Computed values

formula & system & functional & remark & O 1s core-level binding energy shift relative to the O average in the defect-free film [eV] \\
\hline
low-density amorphous InGaZnO₄ (5.24 g/cm³) & O atom (neighbours Ga at 1.90 Å (which has 4 O), Ga at 1.90 Å (5 O), Zn at 2.03 Å (5 O), Zn at 2.23 Å (4 O); 3.82 Å from the defect) at an O vacancy holding two H (charge 0; as two H on metals; the missing O was bonded to 2 In and 2 Zn; nearest metals In at 1.9 Å, In at 2.2 Å, Zn at 2.3 Å, Zn at 2.3 Å and Ga at 3.4 Å) & LAK ΔSCF on r²SCAN geometries & not checked against measurements; a learned potential made the glass & 0.44 \\